Calculated properties

formula	space group	case	theory	remark	result
rhombohedral CsCaN$_3$O$_6$	R3, #146	neutral cesium self-interstitial ($\mathrm{Cs_{i}}$), 44-atom cell	r2SCANh	-	computed widest gap near the Fermi level 3.243 eV; computed gap between filled and empty levels 0.000 eV; net spin moment of the cell 1 μB; largest spin moment on one atom 0.085 μB
monoclinic Ba$_3$MoO$_6$	P2$_1$/c, #14	rubidium on the barium site ($\mathrm{Rb_{Ba}}$) (6-fold site), 1 in 12	PBEsol	-	net spin moment of the cell 1 μB; largest spin moment on one atom 0.282 μB
cubic Ra$_2$CuPoO$_6$	Fm-3m, #225	-	r2SCAN+rVV10	-	density of states within about 0.4 eV of the Fermi level 0.293 states/eV per atom
rhombohedral La$_4$Te$_3$S(11-20)	R-3m, #166	10.9 Å film	PBEsol	-	surface energy 0.86 J/m²
trigonal Au$_7$Ag$_2$(0001)	P-31m, #162	14.2 Å film	HSE06	doubtful	work function 5.02 eV
orthorhombic Ru$_5$Pt$_2$(010)	Immm, #71	9.5 Å film	HSE06	-	density of states within about 0.2 eV of the Fermi level 0.905 states/eV per atom
trigonal LaZrPd$_2$Sb$_2$(10-10)	P-3m1, #164	7.9 Å film	PET-OMat-S (machine-learned potential)	-	surface energy 1.04 J/m²
monoclinic YScIn$_4$N$_6$	C2/m, #12	-	r2SCAN	-	transverse speed of sound in a polycrystal 3.796 km/s; elastic Debye temperature 536.6 K